HSE06 hybrid DFT gives tetragonal cesium pertechnetate an average volume per atom of 22.0 Å^3/atom.

r2SCAN+rVV10 predicts that a N_i[0] center in MnFe2PtNi12 intermetallic (I4/mmm, #139) (32-atom cell, from the pure elements) (remark: doubtful: it includes the strain energy of another functional's geometry) has a ΔE_f of 0.75 eV.

HSE06 hybrid DFT gives a v_Pd[0] center in V3Pd2 intermetallic (I4/mmm, #139) (25-atom cell, V-rich) (remark: doubtful: it includes the strain energy of another functional's geometry) a ΔE_f of 1.59 eV.

WC predicts that hafnium palladium silicide (HfPd2Si2) (I4/mmm, #139) has a N(E) within ~0.2 eV of E_F of 0.494 states/eV per atom.

HISS gives a (11-20) slab of La4Zn3Ga intermetallic (R-3m, #166) (10.4 Å film) a N(E) within ~0.2 eV of E_F of 0.689 states/eV per atom.

HSE06 hybrid DFT predicts that a (11-20) slab of Ca3STe2 (P-3m1, #164) (4.3 Å film) has a CBM depth below vacuum of 2.22 eV.

HISS predicts that the (11-20) surface of SrCaNI (R-3m) (7.7 Å film) has a CBM depth below vacuum of 1.92 eV.

DFT (PBEsol) predicts that a V_Mn[0] center in copper manganese gallium selenide (CuMn4GaSe8) (I-4m2, #119) (28-atom cell) has a N(E) within ~0.4 eV of E_F of 0.547 states/eV per atom, a spin polarization near the Fermi level of 15.51 %, a net magnetic moment of the simulation cell (spin only) of 23.37 Bohr magnetons and a largest on-site spin moment of 3.576 Bohr magnetons.

rVV10 gives I substituting for Te (next to 3 Mo) in MoVS3Te (P3m1) (16.7% I) a lattice parameter a of 3.311 angstrom, a c of 25.22 angstrom, a doped-site bond distance d_avg, averaged over the 3 nearest neighbours of 2.802 angstrom and a ΔV_atom/V_atom of -0.366 %.

r2SCAN meta-GGA predicts that AgCuAu2Sn2 intermetallic (Immm, #71) has a N(E) within ~0.2 eV of E_F of 0.315 states/eV per atom.

HLE16 gives alpha-MgCl2 (R-3m) (remark: doubtful) a directionally averaged hole effective mass (harmonic mean) of 2.448 m_e.

r2SCAN meta-GGA gives Cu2HgGeS2Se2 (C2) a lattice parameter a of 12.11 angstrom, a unit cell dimension b of 5.641 angstrom and a c of 5.656 angstrom.

HSE06 hybrid DFT predicts that a (010) slab of magnesium ditelluride (MgTe2) (Pnnm, #58) (14.1 Å film) has a computed electronic band gap of 1.39 eV.

DFT (PBEsol) predicts that a (11-20) slab of Ag2Cu7 intermetallic (R-3, #148) (9.1 Å film) has a computed electronic band gap of 0.00 eV.

PET-MAD-S 1.6 (machine-learned potential) predicts that the (11-20) surface of NiAs-type MgTe (P63/mmc) (10.5 Å film) has a surface energy per unit area of 0.48 J m-2.

DFT (PBEsol) predicts that nickel aluminum germanide (NiAlGe) (F-43m, #216) has an average volume per atom of 14.5 Å^3/atom.

r2SCAN meta-GGA gives Ru substituting for Ti in gamma-TiAl (P4/mmm) (25% Ru) a N(E) within ~0.4 eV of E_F of 0.743 states/eV per atom.

DFT (PBEsol) gives a V_C[0] center (site 1 of 2) in Ge6C (R3m, #160) (42-atom cell) a N(E) within ~0.4 eV of E_F of 0.170 states/eV per atom.

PET-OMat-S (machine-learned potential) gives Fe4CoAl intermetallic (P4/mmm, #123) an incompressibility of 135 GPa.

HSE06 hybrid DFT predicts that a Se_O center (site 6 of 8) in vanadium gallium oxide (V3GaO8) (P1, #1) (1 in 24) has a net magnetic moment of the simulation cell (spin only) of 6 Bohr magnetons.

r2SCAN meta-GGA predicts that a (010) slab of zirconium cobalt germanide (ZrCoGe) (Pnma, #62) (7.8 Å film) has a surface energy per unit area of 2.28 J m-2.

SOGGA predicts that a (101) slab of Pd5Cu4 intermetallic (I4/mmm, #139) (13.4 Å film) has a work function of 4.89 eV.

r2SCAN meta-GGA gives CuPSe (Pnma, #62) an enthalpy of formation of -0.19 eV atom⁻¹.

DFT-LDA gives an Al_Zn center in SrAu2ZnSn intermetallic (I-4m2, #119) (1 in 5) (remark: doubtful: it includes the strain energy of another functional's geometry) a substitution energy E_sub of -0.48 eV.

BEEF-vdW predicts that an Al_Si center (site 2 of 2) in Sn3Si3N8 (C2, #5) (1 in 6) (remark: doubtful: it includes the strain energy of another functional's geometry) has a substitution energy E_sub of 0.09 eV.

SOGGA predicts that a Te_Se center in CeSeH (P63/mmc, #194) (1 in 8) has a N(E) within ~0.4 eV of E_F of 2.152 states/eV per atom, a spin polarization near the Fermi level of 74.83 %, a net magnetic moment of the simulation cell (spin only) of 7.684 Bohr magnetons and a largest on-site spin moment of 0.874 Bohr magnetons.

r2SCAN meta-GGA gives a (010) slab of cadmium tin zinc oxide (CdSnZnO3) (P21/m, #11) (8.8 Å film) a surface energy per unit area of 0.61 J m-2.

HISS gives the (100) surface of Cu5Ge (Cmmm) (7.3 Å film) a computed electronic band gap of 0.00 eV.

HSE06 hybrid DFT gives a S_F center (site 3 of 4) in thallium indium titanium fluoride (TlInTiF6) (Cm, #8) (1 in 24) a lattice parameter a of 9.858 angstrom, a unit cell dimension b of 6.801 angstrom, a c of 5.243 angstrom and a ΔV_atom/V_atom of 7.166 %.

SCAN+rVV10 gives Pb substituting for Al in Ga3AlN2P2 (Amm2) (1 in 4) a net magnetic moment of the simulation cell (spin only) of 0.926 Bohr magnetons and a largest on-site spin moment of 0.173 Bohr magnetons.

rVV10 gives a W_Te[0] center (next to 2 Mo and 1 W) in WMo3Se6Te2 (Pm, #6) (24-atom cell) a computed maximum gap around the Fermi energy of 0.307 eV and a computed electronic gap between occupied and empty levels of 0.000 eV.

r2SCAN meta-GGA predicts that a N_i[0] center in Y8GaTe4S3 (R-3m, #166) (32-atom cell) has a N(E) within ~0.4 eV of E_F of 0.358 states/eV per atom.